First-principles data

r²SCAN predicts that the (0 0 1) facet of Y₃FeNi (space group No. 12) has an E_surf of 0.76 J/m². r²SCAN predicts that the (101) surface of ZnGa2S4 (space group P-42m) has an ionisation energy of 6.46 eV.